MS2 gives Ga$_5$InP$_3$SbAs$_2$ (space group #6) a m$_e$* of 0.09 m0.